First-principles data

## In3GaPSb3 [R3m, #160], at 2 GPa
r2SCAN meta-GGA results
unit-cell parameter a: 4.390 angstrom
c-axis length: 43.21 angstrom
density ρ: 5.598 g/cm³
mean nearest-neighbour distance: 2.638 angstrom
smallest first-neighbour distance of gallium: 2.621 angstrom
longest Ga bond length in the first coordination shell: 2.666 angstrom

## Na7LiO4 [Imm2, #44]
HISS results
computed electronic band gap: 3.4 eV